Calculated properties

Within r²SCAN+rVV10, the reaction SiH3CH3(g) → SiH2CH3* + H* (dissociative adsorption) at the two atoms of one dimer (bare Ge and bare Ge) on adsorbate-free Ge(001)-(2×1) strained biaxially by −3.0% in the surface plane (2.41 nm² surface cell) is found to have a d(Si–Ge) at the TS (bond formed) of 2.72 Å, a d(H–Ge) at the TS (bond formed) of 1.64 Å, a TS bond length of the Si–H bond that is cleaved of 1.84 Å and a lower bound on the imaginary vibrational wavenumber of the transition state of 301 cm-1. Within r²SCAN+rVV10, the reaction SiH4(g) → SiH3* + H* (dissociative adsorption) at the two atoms of one dimer (bare Ge and bare Ge) on clean Si(001) 2×1 (2.36 nm² surface cell) is found to have a d(Si–Ge) at the TS (bond formed) of 2.74 Å, a d(H–Ge) at the TS (bond formed) of 1.66 Å, a TS bond length of the Si–H bond that is cleaved of 1.78 Å and a lower bound on the imaginary vibrational wavenumber of the transition state of 267 cm-1. The reaction Si2H6(g) → Si2H5* + H* (dissociative adsorption; Si2H5 goes to the Ge atom and H to the Sn atom) at the two atoms of one dimer (bare Ge and bare Sn) on Ge(001)-(2×1):H surface, apart from the reacting sites (2.56 nm² surface cell) was studied in r²SCAN+rVV10, where its d(Si–Ge) at the TS (bond formed) equals 2.73 Å, its d(H–Sn) at the TS (bond formed) equals 2.23 Å, its TS bond length of the Si–H bond that is cleaved equals 1.62 Å and its lower bound on the imaginary vibrational wavenumber of the transition state equals 206 cm-1.